compound  symmetry  method  remark  formation enthalpy [eV/atom]
Hf5VC6  C2/m  r2SCAN  -  -1.0
Sr4Te3S  Pm-3m  PET-OMat-S (machine-learned potential)  -  -1.8
Al5P2AsSb2  I-4m2  PET-OMAD-S+D3(BJ) (machine-learned potential)  -  -0.2
Pd2Mo3  I4/mmm  PBEsol+SOC  -  0.0
Pb2Sn3Si3  P3m1  PBEsol+D3  -  0.3
Nb2Fe7  Fmmm  PBEsol  -  -0.1
Ni2Si3Ge  Pn-3m  MS-PBEl  doubtful: it includes the strain energy of another functional's geometry  -0.2
KVHFCl2  Pmmm  PBEsol  -  -1.5
Pd3Ti3Si2Ge  P-6  PBEsol  -  -0.9
Ni3Rh4  Cm  PBEsol  -  0.0
KRbCs4As2  P-6m2  r2SCAN  -  -0.4
Fe4PtPdNi2  Cmmm  PBEsol  -  -0.1